| compound | system | theory | remark | smallest pseudocubic lattice constant [Å] | median of the three pseudocubic lattice parameters [Å] | largest pseudocubic lattice parameter [Å] |
|---|---|---|---|---|---|---|
| HfO2 in the tetragonal P42/nmc phase with 25% germanium substitution on the cation sublattice | stress-free, one quasi-random Hf24Ge8O64 cell | PBEsol | not checked against measurements; the tetragonal cell is distorted, and is tetragonal only on average | 4.945 | 5.004 | 5.265 |
| HfO2:Sr (3.12 cat%) in the monoclinic P21/c phase with compensating V_O on 1.56% of sites | clamped to the polar phase's (001) plane at 0% biaxial strain, in its own lowest orientation, one quasi-random Hf31SrO63 cell | LDA | not checked against measurements | 4.982 | 5.193 | 5.220 |
| HfO2 with the monoclinic P21/c structure and 3.12% cationic substitution by Si | stress-free, one quasi-random Hf31SiO64 cell | LDA | not checked against measurements | 5.036 | 5.111 | 5.227 |
| monoclinic (P21/c) HfO2 with La on 6.25% of the cation sites and compensating vacancies on 1.56% of the O sites | clamped to the polar phase's (001) plane at -3% biaxial strain, in its own lowest orientation, one quasi-random Hf30La2O63 cell | r2SCAN+rVV10 | not checked against measurements | 4.892 | 5.106 | 5.384 |
| Hf0.5Zr0.5O2 with the monoclinic P21/c structure and 6.25% cationic substitution by Ce | stress-free, one quasi-random Hf15Zr15Ce2O64 cell | r²SCAN | - | 5.163 | 5.222 | 5.341 |
| P42/nmc tetragonal ZrO2, Sr on 6.25% of cation sites, compensating O vacancies on 3.12% of O sites | stress-free, one quasi-random Zr30Sr2O62 cell | PBEsol | not checked against measurements | 5.097 | 5.114 | 5.158 |
| HfO2 in the tetragonal P42/nmc phase with 12.5% silicon substitution on the cation sublattice | stress-free, one quasi-random Hf28Si4O64 cell | PBEsol | not checked against measurements; the tetragonal cell is distorted, and is tetragonal only on average | 5.001 | 5.029 | 5.217 |
| P42/nmc tetragonal ZrO2, Y on 6.25% of cation sites, compensating O vacancies on 1.56% of O sites | clamped to the polar phase's (111) plane at -2% biaxial strain, in its own lowest orientation, one quasi-random Zr30Y2O63 cell | PBEsol | not checked against measurements | 5.067 | 5.077 | 5.176 |
| Hf0.5Zr0.5O2 with the monoclinic P21/c structure and 12.5% cationic substitution by Ce | clamped to the polar phase's (111) plane at +2% biaxial strain, in its own lowest orientation, one quasi-random Hf14Zr14Ce4O64 cell | LDA | not checked against measurements | 4.972 | 5.096 | 5.321 |
| polar Pca2₁ ZrO2 containing Ba on 3.12% of cation sites together with compensating O-site vacancies on 1.56% of O sites | clamped to the polar phase's (001) plane at +1% biaxial strain, in its own lowest orientation, one quasi-random Zr31BaO63 cell | r²SCAN | not checked against measurements | 5.057 | 5.125 | 5.361 |
| antipolar Pbca polymorph of HfO2 co-substituted with yttrium (3.12% of metal sites) and gadolinium (3.12% of metal sites) and compensated by oxygen vacancies (1.56% of oxygen sites) | stress-free, one quasi-random Hf30YGdO63 cell | r2SCAN+rVV10 | not checked against measurements | 5.008 | 5.077 | 5.236 |
| antipolar Pbca phase of ZrO2 with Ni substituted on 9.38% of the cation sites and 4.69% of the O sites vacant for charge compensation | stress-free, one quasi-random Zr29Ni3O61 cell | r2SCAN+rVV10 | not checked against measurements | 5.052 | 5.119 | 5.189 |